Calculations on a neutral gallium-site vacancy (site 6 of 6) in Ga6N5P (P3m1, No. 156) (36-atom simulation cell, with respect to the elemental phases) with PET-OMat-S (machine-learned potential) yield a defect formation energy of 4.69 eV. Calculations on the (100) surface plane of α-ThSi2-type LaSi2 (8.7 Å thick film) with DFT (LDA) yield a work function of 3.69 eV. Calculations on the (110) surface plane of η-Sn4Au (Ccce, No. 68) (5.8 Å thick film) with DFT-PBE (remark: doubtful) yield a density of states within about 0.2 eV of the Fermi level of 0.458 states/eV per atom. Calculations on a neutral silicon-site vacancy in rutile-type SiO2 (supercell size: 24 atoms, chemical potential limit: Si-rich) with AM05 (remark: doubtful: it includes the strain energy of another functional's geometry) yield a defect formation energy of 13.79 eV. With DFT-PBEsol, we obtain for the (11-20) surface plane of GaAgNBr (R3m, No. 160) (6.6 Å thick film) an electron affinity of 4.87 eV. With DFT-PBE, we obtain for a (100)-oriented slab of BeLiAs (thickness ≈ 9 Å, indices referred to the ordered cell) an ionization energy of 4.23 eV. With DFT-PBE, we obtain for an atomically thin sheet of SnTiS4 (C2/m, No. 12) (number of layers: 1) a density of states within about 0.2 eV of the Fermi level of 0.133 states/eV per atom. With optB88-vdW, we obtain for the (100) surface plane of ZrO2 (Pca21, No. 29) (10.5 Å thick film) an ionization energy of 7.31 eV.